First-principles data

A neutral Ca-site vacancy (V_Ca) in rhombohedral CaUO4 (24-atom cell, μ_i = μ_i(pure element)) was studied in PBEsol, where its defect formation enthalpy ΔH_f equals 10.2 eV.